| Crystal | Case | Method | Remark | Lower limit of log_10[R$_{uptake}$(Mo(110))/R$_{uptake}$(SiO$_2$)] at 250 °C | Lower limit of log_10[R$_{uptake}$(Mo(110))/R$_{uptake}$(SiO$_2$)] at 350 °C | Upper estimate of log10 of the uptake rate on Mo(110) relative to SiO$_2$ at 250 °C | Upper estimate of log10 of the uptake rate on Mo(110) relative to SiO$_2$ at 350 °C |
|---|---|---|---|---|---|---|---|
| bare Mo(110) surface relative to amorphous SiO$_2$ with 4.1 OH nm⁻² | initial uptake of HfCl4 after the inhibitor butylphosphonic acid (100 Pa; a full layer wherever it stays), precursor gas at 10 Pa | transition-state theory on r²SCAN+rVV10 (no better than guessing on published processes) | this method missed its lab check on sticking probabilities; first steps on ideal surfaces, not a film's selectivity; one patch of a glass that a learned potential made; the limits are for a further step that takes 1 s or no time; the slab has a lower form; this approach missed its lab check on selectivity; uptake on Mo(110) is rough; uptake on SiO2 may be too high | -16.5 | -16.6 | -15.5 | -13.6 |